Computed values

## MnP$_{2}$SnSe$_{6}$, 2D form
DFT-LDA results
average nearest-neighbor distance ⟨d$_{NN}$⟩: 2.326 angstrom
separation of the outermost nuclei along the surface normal: 3.420 angstrom
unit-cell edge length a: 6.496 angstrom
avg. NN distance (Se): 2.211 angstrom

## Sr$_{2}$CuO$_{4}$, (001) surface slab, about 12 Å thick, orientation given in the ordered crystal's axes, with barium in place of the outermost strontium
DFT (PBEsol) results
average nearest-neighbor distance ⟨d$_{NN}$⟩: 2.105 angstrom
separation of the outermost nuclei along the surface normal: 9.959 angstrom
first-neighbor distance from a substitutional site to the film's host atoms: 2.671 angstrom